Computed values

Crystal & Space group & Case & Functional & Remark & Result \\
\hline
Sb$_2$Se$_2$S & No. 160 & - & rev-vdW-DF2 & - & E$_{form}$ -0.29 eV/atom \\
AgCu$_5$ & No. 155 & using the RhCu$_5$ cell parameters & r²SCAN & - & density of states N(E) averaged over approximately E$_F$ ± 0.2 eV 0.306 states/eV per atom \\
Fe5Ga & C2/m & spins ferromagnetic & PBEsol & - & cell volume per atom 11.5 A^3/atom \\
rubidium calcium chloride (RbCaCl3) & P4/mbm & on the lattice of RbSrCl3 & BEEF-vdW & - & average electron effective mass 0.45 m0 \\
PdSn$_5$Sb$_4$ & No. 139 & - & PET-OMat-S (machine-learned potential) & without LO-TO splitting & maximum zone-center phonon frequency (no LO-TO splitting) 181 cm⁻¹ \\
Pt$_2$AgCu$_2$ & No. 107 & - & PBEsol & - & density ρ 14.99 g/cm³; nearest-neighbor distance averaged over all atoms 2.592 Å; lattice parameter a 2.761 Å; cell length c 18.17 Å; average distance from the Pt site to its 12 nearest neighbors 2.754 Å \\
Ta$_3$CuAu$_2$Zn$_6$ & No. 65 & - & PBEsol & - & density of states N(E) averaged over approximately E$_F$ ± 0.4 eV 0.371 states/eV per atom; G$_{Hill}$ 58.32 GPa; VRH Young's modulus 155.7 GPa; VRH Poisson's ratio 0.335; aggregate compressional wave velocity V$_P$ 4.266 km/s; polycrystalline transverse sound velocity 2.127 km/s \\
Ba$_4$Co & No. 221 & - & r²SCAN & - & E$_{form}$ 0.34 eV/atom \\
MnGaSn & No. 139 & spins antiparallel between neighbouring (110) planes & PBEsol & - & density ρ 7.895 g/cm³; nearest-neighbor distance averaged over all atoms 2.612 Å \\
Rb4CdAs2 & R-3m & - & HSE06 & - & elastic Debye temperature θ$_D$ 133.1 K \\
RuNiCu & No. 44 & at 10 GPa & r²SCAN & - & cell volume per atom 11.5 A^3/atom \\
BaBe2ZnB2O6F2 & P-3 & at 8 GPa & r²SCAN & - & cell volume per atom 9.4 A^3/atom \\